Simulation summary

LiCo₃C (space group Pm-3m), non-spin-polarized by MS2 -> electronic DOS in a window of about ±0.2 eV centered on the Fermi energy 0.830 states/eV per atom, relative energy (reference: run with ferromagnetic initial moments) 192.8 meV per Co atom
rutile ruthenium dioxide by GGA-PBEsol -> electronic DOS in a window of about ±0.2 eV centered on the Fermi energy 0.569 states/eV per atom
BaPbO2S (space group P4/mmm), at 1.5 GPa by GGA-PBE (remark: doubtful) -> electronic DOS in a window of about ±0.2 eV centered on the Fermi energy 0.260 states/eV per atom
yttrium monosulfide (space group Fm-3m), in the unit cell of ScS by optB88-vdW -> electronic DOS in a window of about ±0.2 eV centered on the Fermi energy 0.367 states/eV per atom, Fermi velocity averaged over the Fermi surface 10.48 10⁵ m/s, polycrystalline shear modulus in the Voigt-Reuss-Hill approximation 71.14 GPa, polycrystalline Young's modulus (Hill) 190.1 GPa, stiffness matrix element C11 491.2 GPa, stiffness matrix element C12 45.00 GPa [observed: unstrained YS (NaCl type, Fm-3m): shear modulus 48.88 GPa (polycrystal)]
Ba₂BiNbO₆ (space group P4/mmm) by BLYP -> electronic DOS in a window of about ±0.2 eV centered on the Fermi energy 0.110 states/eV per atom
Mn₂FeGe (space group Ama2), under uniaxial strain of -3% in the [001] direction by GGA-PBE -> electronic DOS in a window of about ±0.2 eV centered on the Fermi energy 0.760 states/eV per atom, degree of spin polarisation around E_F 10.27 %, maximum local spin moment 1.721 Bohr magnetons, energy difference ΔE with respect to the unstrained lattice 9.315 meV per atom, σ_uniaxial (tensile > 0) -8.756 GPa
VN (space group P63/mmc), -0.5% biaxial strain in the (0001) plane by LDA -> electronic DOS in a window of about ±0.2 eV centered on the Fermi energy 0.376 states/eV per atom, Fermi velocity averaged over the Fermi surface 2.807 10⁵ m/s
Ti₂TaW₃ (space group P3m1), ε_biax = +1.6% in the (0001) plane by r²SCAN -> electronic DOS in a window of about ±0.2 eV centered on the Fermi energy 1.020 states/eV per atom, energy difference ΔE with respect to the unstrained lattice 8.698 meV per atom, average in-plane stress (tensile positive) 5.302 GPa
TaZrCN (space group R3m) by GGA-PBEsol -> electronic DOS in a window of about ±0.2 eV centered on the Fermi energy 0.296 states/eV per atom, Fermi velocity averaged over the Fermi surface 7.628 10⁵ m/s
La₂TiFeO₆ (space group P4/mmm) by GGA-PBE -> electronic DOS in a window of about ±0.2 eV centered on the Fermi energy 0.331 states/eV per atom, degree of spin polarisation around E_F -38.72 %, maximum local spin moment 2.778 Bohr magnetons
HfTi2N2O (space group I4mm) by GGA-PBE -> electronic DOS in a window of about ±0.2 eV centered on the Fermi energy 0.469 states/eV per atom
Li₂RhAl (space group F-43m), uniaxial strain ∥ [110]: +3.6%, transverse dimensions constant by r²SCAN -> electronic DOS in a window of about ±0.2 eV centered on the Fermi energy 0.324 states/eV per atom, Fermi velocity averaged over the Fermi surface 7.959 10⁵ m/s, σ_uniaxial (tensile > 0) 5.225 GPa
RbCd4As3 (space group R-3m), +2% biaxial strain in the (0001) plane, other dimensions held by GGA-PBE (remark: doubtful) -> electronic DOS in a window of about ±0.2 eV centered on the Fermi energy 0.044 states/eV per atom
Pt₃NiSi₄ (space group Pm), ε_biax = +2% in the (001) plane by GGA-PBE -> electronic DOS in a window of about ±0.2 eV centered on the Fermi energy 0.262 states/eV per atom, energy difference ΔE with respect to the unstrained lattice 8.697 meV per atom, average in-plane stress (tensile positive) 4.744 GPa
CrFeCo₂N₄ (space group Cm), (001)-plane biaxial strain: -1.5%, cell clamped out of plane by r²SCAN -> electronic DOS in a window of about ±0.2 eV centered on the Fermi energy 0.668 states/eV per atom, energy difference ΔE with respect to the unstrained lattice 8.359 meV per atom, average in-plane stress (tensile positive) -9.186 GPa
K₂ReF₄Cl₂ (space group P4/mmm), P = 3 GPa by vdW-DF-cx (remark: doubtful) -> electronic DOS in a window of about ±0.2 eV centered on the Fermi energy 0.428 states/eV per atom